formula; case; method; remark; result
a-SiO₂ with OH coverage of 4.1 nm⁻²; "surface O atom (bonded to H and Si, and to Hf of the adsorbate; donating an H bond to O; 0.4 Å below the adsorbate-free surface's top heavy atom) beside intact adsorbed Hf(OiPr)4, surface coverage 0.34 nm⁻²"; PBEsol ΔSCF on r2SCAN+rVV10 geometries; "its lab check passed, but had no case like this; one small patch, and a learned potential made the glass; the surface is metastable, as it has a lower form; at best metastable, as a reacted form is lower"; "O 1s core ionization energy (relative to the vacuum level of the surface with no adsorbate, calibrated using one experimental peak) 538.32 eV; XPS chemical shift of O 1s from the substrate component 0.16 eV"
aminated (001)-oriented monoclinic HfO₂ with surface densities of 3.8 nm⁻² for bridging NH₂ and 3.8 nm⁻² for bridging OH; "surface O atom (bonded to 2 Hf, and to Mo of the adsorbate; 0.1 Å below the adsorbate-free surface's top heavy atom) beside intact adsorbed MoF6, surface coverage 0.95 nm⁻²"; r2SCAN ΔSCF on r2SCAN+rVV10 geometries; "its lab check passed, but had no case like this; the surface is metastable, as it has a lower form; at best metastable, as a reacted form is lower; less sure, as electrons probably drifted into a level that the hole pulls down"; "O 1s core ionization energy (relative to the vacuum level of the surface with no adsorbate, calibrated using one experimental peak) 536.01 eV; XPS chemical shift of O 1s from the substrate component 1.30 eV; core-hole screening contribution to the O 1s BE shift relative to the substrate signal -0.18 eV"